Simulation summary

Task: estimate the DFT (r2SCAN) result for Ta₅C₃ [R-3m].
Answer: magnetic moment 0.00 μB per atom

Q: What does r²SCAN+rVV10 give for Bi₃SbTe₆ [Pm]?
A: The magnetic moment is 0.00 μB per atom.